| Formula | Space group | Functional | Remark | Pugh's ratio B/G | Speed of longitudinal sound waves [km/s] | Transverse sound velocity [km/s] | Average sound velocity [km/s] | Debye temperature θD [K] | Lower limit of lattice thermal conductivity [W/m·K] |
|---|---|---|---|---|---|---|---|---|---|
| LiZn(CO3)(OH) | Pmn21 | r²SCAN | - | 3.64 | 5.30 | 2.38 | 2.68 | 365 | 1.2 |
| HfFe6Si6 | P6/mmm | r²SCAN | metallic, and in good metals electrons carry most of the heat | 1.44 | 6.83 | 4.10 | 4.54 | 582 | 1.6 |
| BaSrZn3 | Cmcm | r2SCAN+rVV10 | metallic, and in good metals electrons carry most of the heat | 2.03 | 2.70 | 1.47 | 1.64 | 159 | 0.33 |
| SrC₂-II | - | r²SCAN | - | 3.04 | 4.65 | 2.22 | 2.50 | 278 | 0.70 |
| orthorhombic Y-Pd-Sn compound Y₂Pd₂Sn | No. 65 | r²SCAN | metallic, and in good metals electrons carry most of the heat | 2.83 | 4.17 | 2.05 | 2.30 | 243 | 0.58 |
| hexagonal strontium carbide SrC₁₈ | No. 189 | r2SCAN+rVV10 | metallic, and in good metals electrons carry most of the heat | 1.47 | 10.2 | 6.10 | 6.75 | 943 | 2.7 |
| orthorhombic Ca-Rh-In compound CaRhIn₂ | No. 63 | r²SCAN | metallic, and in good metals electrons carry most of the heat | 2.77 | 3.88 | 1.92 | 2.15 | 228 | 0.54 |
| Tb2O(SeO3)2 | P42/ncm | r²SCAN | - | 2.23 | 5.26 | 2.79 | 3.11 | 391 | 1.1 |
| tetragonal strontium silver vanadium oxide SrAg₂V₄O₁₂ | No. 125 | r²SCAN | - | 2.68 | 4.61 | 2.30 | 2.58 | 315 | 0.86 |
| tetragonal Sc-Hf-Co compound Sc₄HfCo₅ | No. 123 | r²SCAN | metallic, and in good metals electrons carry most of the heat | 1.58 | 5.41 | 3.17 | 3.51 | 419 | 1.0 |
| tetragonal Pt-Zn-In compound Pt₄Zn₃In | No. 139 | r²SCAN | metallic, and in good metals electrons carry most of the heat | 2.80 | 4.30 | 2.12 | 2.38 | 287 | 0.78 |
| PtAu2Sb6 | P-31m | r2SCAN+rVV10 | metallic, and in good metals electrons carry most of the heat | 2.70 | 3.74 | 1.86 | 2.09 | 211 | 0.48 |
| tetragonal La-Zr-In compound La₃ZrIn₁₂ | No. 123 | r²SCAN | metallic, and in good metals electrons carry most of the heat | 2.02 | 3.61 | 1.97 | 2.20 | 221 | 0.48 |
| monoclinic Ca-Zn-Al compound Ca₂ZnAl₂ | No. 12 | r²SCAN | metallic, and in good metals electrons carry most of the heat | 1.64 | 5.51 | 3.19 | 3.55 | 365 | 0.79 |
| cubic Hf-Ni-Rh-Al compound HfNiRhAl | No. 216 | r²SCAN | metallic, and in good metals electrons carry most of the heat | 3.09 | 5.08 | 2.41 | 2.72 | 330 | 0.92 |
| Hg2Br3F | C2/m | r2SCAN+rVV10 | - | 2.06 | 1.67 | 0.91 | 1.01 | 97 | 0.20 |
| tetragonal strontium gallium aluminum sulfide SrGaAlS₄ | No. 125 | r²SCAN | - | 1.58 | 4.79 | 2.80 | 3.11 | 322 | 0.70 |
| BaCu2Ga2Al | Cmcm | r²SCAN | metallic, and in good metals electrons carry most of the heat | 1.51 | 4.76 | 2.82 | 3.12 | 350 | 0.82 |
| monoclinic Gd₃ONSe₂ | No. 12 | r²SCAN | - | 1.76 | 4.24 | 2.41 | 2.68 | 287 | 0.65 |
| rhombohedral barium gold phosphide Ba₂AuP | No. 160 | r2SCAN+rVV10 | - | 2.05 | 2.89 | 1.57 | 1.75 | 158 | 0.31 |
| cubic Y-Fe-Sn compound Y₁₂Fe₆Sn | No. 204 | r²SCAN | metallic, and in good metals electrons carry most of the heat | 2.07 | 4.13 | 2.24 | 2.50 | 254 | 0.56 |
| La3Mg3IrPt2 | P-62m | r²SCAN | metallic, and in good metals electrons carry most of the heat | 3.02 | 3.61 | 1.73 | 1.95 | 203 | 0.48 |
| triclinic V₂OF₅ | No. 1 | r2SCAN+U | - | 0.72 | 4.96 | 3.46 | 3.76 | 483 | 1.2 |
| Hg2CdS3 | Cmc21 | r2SCAN+rVV10 | - | 4.40 | 3.49 | 1.46 | 1.65 | 167 | 0.41 |